Task: estimate the r2SCAN result for rocksalt ScSe.
Answer: DOS within ~0.2 eV of EF 0.605 states/eV per atom and Fermi-surface average of vF 6.625 10⁵ m/s

Q: What does r2SCAN give for B2 RhAl in Pm-3m?
A: The DOS within ~0.2 eV of EF is 0.242 states/eV per atom, the Fermi-surface average of vF is 6.149 10⁵ m/s, the modulus of rigidity (Hill average) is 105.9 GPa, the Hill Young's modulus EH is 272.8 GPa, the ΔE relative to P3m1 is -753.4 meV atom⁻¹ and the isotropic Poisson ratio (VRH) is 0.288.

Q: What does SCAN give for HfTaNbN3 in I4mm?
A: The DOS within ~0.2 eV of EF is 0.335 states/eV per atom.

Q: What does LAK give for HfTiBN in R3m?
A: The DOS within ~0.2 eV of EF is 0.210 states/eV per atom and the Fermi-surface average of vF is 4.676 10⁵ m/s.

Task: estimate the PBE result for Cu3GaN in Pm-3m (at 2.5 GPa).
Answer: DOS within ~0.2 eV of EF 0.376 states/eV per atom

Task: estimate the PBE result for Ta2NbCrN4 in P3m1 (remark: doubtful).
Answer: DOS within ~0.2 eV of EF 0.537 states/eV per atom

Q: What does LDA give for InGaO2 in P4mm?
A: The DOS within ~0.2 eV of EF is 0.441 states/eV per atom and the Fermi-surface average of vF is 3.176 10⁵ m/s.

Task: estimate the rev-vdW-DF2 result for NbWSe4 in P-6m2 (+2.4% biaxial strain in the (0001) plane).
Answer: DOS within ~0.2 eV of EF 0.495 states/eV per atom, total energy per atom referenced to zero strain 14.96 meV atom⁻¹ and mean biaxial stress (tension positive) 4.429 GPa